| formula | symmetry | functional | Debye temperature ΘD from the average sound velocity [K] |
|---|---|---|---|
| In4P3As | Cm | GFN1-xTB (tight binding) | 237.9 |